DFT results

## α-NbO2 (I41/a)
a search for hops corrected in HSE06 (with a learned potential, which alone relaxed some or all structures) results
copper interstitial migration energy along the most favorable pathway (HSE06): 0.24 eV

## geikielite (magnesium titanate), ion: Cu, by: interstitial, directions: 1
HSE06 (on a learned potential's structures, which DFT didn't relax again where its forces were small, with any size correction from that potential's own relaxations, and in HSE06's lattice) results
copper interstitial migration energy along the most favorable pathway (HSE06): 1.75 eV

## Al18Zn5O32 (R3m, no. 160), ion: Cu, by: interstitial, directions: 1
HSE06 (on a learned potential's structures, which DFT didn't relax again where its forces were small, with any size correction from that potential's own relaxations, and in HSE06's lattice) results
remark: here with no correction for the supercell's size
copper interstitial migration energy along the most favorable pathway (HSE06): 5.39 eV

## BiMg2ScO6 (R3), ion: Cu, by: interstitial, directions: 1
a search for hops corrected in HSE06 (with a learned potential, which alone relaxed some or all structures) results
remark: here with no correction for the supercell's size
copper interstitial migration energy along the most favorable pathway (HSE06): 1.63 eV

## iron(II) titanate (FeTiO3) (P-1, no. 2), ion: Cu, by: interstitial, directions: 1
a search for hops corrected in HSE06 (with a learned potential, which alone relaxed some or all structures) results
copper interstitial migration energy along the most favorable pathway (HSE06): 0.66 eV

## Ca2VO4 (Pbam)
HSE06 (on a learned potential's structures, which DFT didn't relax again where its forces were small, with any size correction from that potential's own relaxations, and in HSE06's lattice) results
copper interstitial migration energy along the most favorable pathway (HSE06): 1.49 eV

## AlScBeO4 (Pnma, no. 62), ion: Cu, by: interstitial, directions: 1
a search for hops corrected in HSE06 (with a learned potential, which alone relaxed some or all structures) results
copper interstitial migration energy along the most favorable pathway (HSE06): 1.20 eV

## Ta2Mg2Ca2O9 (P-3c1, no. 165), ion: Cu, by: interstitial, directions: 1
HSE06 (on a learned potential's structures, which DFT didn't relax again where its forces were small, with any size correction from that potential's own relaxations, and in HSE06's lattice) results
remark: here with no correction for the supercell's size
copper interstitial migration energy along the most favorable pathway (HSE06): 0.39 eV

## gadolinium orthogallate (GdGaO3) (Pnma, no. 62)
a search for hops corrected in HSE06 (with a learned potential, which alone relaxed some or all structures) results
copper interstitial migration energy along the most favorable pathway (HSE06): 0.68 eV

## ZrCe2O6 (Ccce, no. 68), ion: Cu, by: interstitial, directions: 1
a search for hops corrected in HSE06 (with a learned potential, which alone relaxed some or all structures) results
remark: here with no correction for the supercell's size
copper interstitial migration energy along the most favorable pathway (HSE06): 1.37 eV

## Mg3Ge3V2O12 (I212121, no. 24), ion: Cu, by: interstitial, directions: 1
a search for hops corrected in HSE06 (with a learned potential, which alone relaxed some or all structures) results
copper interstitial migration energy along the most favorable pathway (HSE06): 3.17 eV

## ScAl(BO3)2 (R-3), ion: Cu, by: interstitial, directions: 1
HSE06 (on a learned potential's structures, which DFT didn't relax again where its forces were small, with any size correction from that potential's own relaxations, and in HSE06's lattice) results
copper interstitial migration energy along the most favorable pathway (HSE06): 0.33 eV

## orthorhombic lanthanum borate, ion: Cu, by: interstitial, directions: 1
a search for hops corrected in HSE06 (with a learned potential, which alone relaxed some or all structures) results
copper interstitial migration energy along the most favorable pathway (HSE06): 1.35 eV

## thorium(IV) nitride (Th3N4) (I-43d, no. 220), ion: Cu, by: interstitial, directions: 1
HSE06 (on a learned potential's structures, which DFT didn't relax again where its forces were small, with any size correction from that potential's own relaxations, and in HSE06's lattice) results
remark: here with no correction for the supercell's size
copper interstitial migration energy along the most favorable pathway (HSE06): 0.91 eV

## Ga3AlO6 (I41/amd), ion: Cu, by: interstitial, directions: 1
HSE06 (on a learned potential's structures, which DFT didn't relax again where its forces were small, with any size correction from that potential's own relaxations, and in HSE06's lattice) results
remark: here with no correction for the supercell's size
copper interstitial migration energy along the most favorable pathway (HSE06): 5.06 eV

## corundum-type Mg4Ta2O9 (P-3c1), ion: Cu, by: interstitial, directions: 1
HSE06 (on a learned potential's structures, which DFT didn't relax again where its forces were small, with any size correction from that potential's own relaxations, and in HSE06's lattice) results
copper interstitial migration energy along the most favorable pathway (HSE06): 0.62 eV